Computed values

Within r²SCAN, MnFeSn4 (I422) is found to have an E_form of 0.07 eV/atom.

Ag16Ga8B8OS31 (P1) was studied in r2SCANh, where its E_form equals -0.54 eV/atom.